First-principles data

When tantalum on the hafnium site (site 2 of 2) in HfAs (#160) (1 of 14 replaced) is calculated with r2SCAN meta-GGA, the lattice parameter along the a axis is 3.720 angstrom, the c-axis lattice parameter is 19.65 angstrom, the mean dopant–neighbour distance over the 6 closest atoms is 2.676 angstrom and the relative change in volume per atom is -0.820 %.